compound & symmetry & system & theory & ⁴³Ca quadrupolar coupling constant C_Q [MHz] & spin density integrated over the atom's Voronoi cell [electrons] \\
\hline
cubic Y2O3 & Ia-3, no. 206 & substitutional F on the O site adjacent to substitutional Ca on the Y site, charge +1, spin 1/2, on the Y site with 6 O at a mean 2.28 Å, about C1 symmetry, nucleus: Ca with 5 O at 2.28 to 2.48 Å and 1 F at 2.43 Å, part of the defect, 2.48 Å from the atom with the most spin & PBEsol on HSE06 geometries & -4.39 & -0.001 \\
AlN & - & substitutional Ca on the Al site adjacent to substitutional B on the Al site, charge +1, spin 1, about C1 symmetry, nucleus: Ca with 5 N at 2.18 to 2.92 Å, part of the defect, 2.92 Å from the atom with the most spin & DD-PBE0 on HSE06 geometries & -4.14 & 0.048 \\
monoclinic HfO2 & - & substitutional Nb on the Hf site adjacent to substitutional Ca on the Hf site, charge -2, spin 1/2, about C1 symmetry, nucleus: Ca with 7 O at 2.21 to 2.41 Å, part of the defect, 3.26 Å from the atom with the most spin & DD-PBE0 on HSE06 geometries & -1.52 & 0.000 \\